Computed values

HISS predicts that the nitrogen vacancy with added oxygen near the interface between Si3N4 and (001) silicon (in the amorphous Si3N4, 2.1 Å away from interface 1) (remark: one site in one model; one charge is only metastable; the same calculation in HSE06 missed its lab check) has a (+1/0) charge transition level above the Si VBM of 1.78 eV.
DFT (r2SCAN) predicts that an O vacancy with added H and NH2 near the interface of SiO2 on Si(001) (model 2) (Si side of interface 1, d = 0.8 Å) (remark: one site in one model; one charge is only metastable; a lower structure may be missing; the same calculation in HSE06 missed its lab check) has a (+2/0) charge transition level above the Si VBM of -0.04 eV and a (+1/0) charge transition level above the Si VBM of -0.13 eV.
TASK predicts that a Si vacancy near the interface of a HfO2/SiO2 stack on Si(110) (2.8 Å into the silicon beneath its SiO2-covered top (110) surface (interface 1), position bonded to 4 Si) (remark: one site in one model; one charge is only metastable; the same calculation in HSE06 missed its lab check) has a (0/-1) charge transition level above the Si VBM of 1.36 eV and a (0/-2) charge transition level above the Si VBM of 1.13 eV.